Computed values

wurtzite Al0.67Sc0.33N with Ca on 6.25% of the cation sites and compensating vacancies on 2.08% of the N sites, cell and ions relaxed to zero stress, single Al29Sc16Ca3N47 SQS cell by DFT (LDA) (remark: the same calculation in r2SCAN+rVV10 missed its lab check) => ε∞ (E ⊥ c) 5.53, extraordinary component of the high-frequency dielectric tensor, E ∥ c 5.79
dissociative electron ionisation of an isolated ZrClBr3 molecule into ZrBr3⁺, atomic chlorine and 2 outgoing electrons by B2GP-PLYP-D3(BJ)//ωB97X-D3(BJ) (remark: not checked against measurements) => thermochemical onset at 0 K 12.53 eV
alpha-cristobalite SiO2 (101) surface carrying 4.9 × 10¹⁴ single silanols/cm², band of the bend of OH bonded to Si (2 modes per cell) at the reacting site before the step O-HfCl3* + H2O → O-HfCl2(OH)* + HCl (earlier: HfCl4 binds at O-H and loses Cl as HCl), slab model with a cell area of 1.6 nm² by r2SCAN+rVV10 (remark: not checked against measurements; less sure, as it couples to atoms that were held) => absolute IR intensity A per cell (E-field perpendicular to the surface) 78 km/mol
CCHCHCC* → CHCHCC* + C* on the Mo/N-terminated β-Mo2N(001) surface by rev-vdW-DF2 (remark: this method missed its lab check) => activation energy (E_a) relative to the adsorbed reactant state 0.80 eV
gaseous VCl3(OEt), name: trichloro(ethoxo)vanadium by PBE0-D3(BJ)//ωB97X-D3(BJ) (remark: not checked against measurements) => vertical ionization potential 8.87 eV, adiabatic ionization energy 8.46 eV, EA_vert 2.59 eV, adiabatic electron affinity (AEA) 3.19 eV, first VDE of the corresponding monoanion 3.70 eV
PHBr⁻ formation by gas-phase elimination of atomic H from PH2Br⁻ by ωB97M-V//ωB97X-D3(BJ) (remark: not checked against measurements) => ΔE_diss(0 K) 2.60 eV
gallium nitride (GaN), interstitial Ir (Ir_i), total magnetization (μB): 0 for q = +1, 1 for q = 0 by r2SCAN + one-dimensional multiphonon theory with HSE06 coupling (remark: a lower electronic state was found; depends on where the coupling is taken; such values missed their lab check badly, and real capture can be far faster) => direct NMP hole capture cross section, 300 K, charge state 0 2.1e-16 cm²
Si(100) 2×1 with both atoms of every dimer bearing one H, etch step (*Ge)2(*SiH)SiF + HF(g) + H2O(g) → (*Ge)2SiF2 + *SiH2 + H2O(g) (HF breaking the Si-Si dimer bond, with H2O as the proton's relay; Ge in place of two of the site's Si neighbours), in-plane supercell area: 1.18 nm2 by r2SCAN+rVV10 (remark: not checked against measurements) => co-adsorption energy of both molecules before reaction (negative if bound) -0.83 eV, reaction energy from the separated reactants to the separated products -1.59 eV, ΔE_rxn (separated reactants → adsorbed products, before desorption) -1.83 eV, energy of the desorbed gaseous product relative to its adsorbed state 0.24 eV